Calculated properties

OH-containing amorphous SiO$_{2}$ (OH/Si molar ratio 1/6, cell composition Si$_{36}$O$_{75}$H$_{6}$), reaction Si-OH + CH3OH → Si-OCH3 + H2O of one molecule with one Si-OH bond, at one 1.61 Å bond picked as typical, with the attacked Si bonded to 4 O, and the leaving O to 1 H and 1 Si at an angle of 127° to the bond, in the product
functional: r2SCAN+rVV10
remark: the glass is a bond-switching model
d(Si–O) between the attacked atom and the O from the molecule: 1.62 Å